formula & system & method & remark & nuclear quadrupole coupling constant C_Q of ¹⁷O [MHz] \\
\hline
a-InGaZnO$_4$ obtained at a quenching rate of 270 K ps⁻¹ & O atom (bonded to 1 In and 2 Ga; 2.70 Å from the defect) at an O vacancy (charge +2; the missing O was bonded to 3 In and 1 Ga; nearest metals In at 2.0 Å, In at 2.2 Å, Ga at 2.8 Å, In at 2.8 Å and In at 3.5 Å) & HSE06 on r2SCAN geometries & such values missed their lab check; a learned potential made the glass; the structure isn't a minimum in HSE06; includes a lasting rearrangement of the glass & 6.51 \\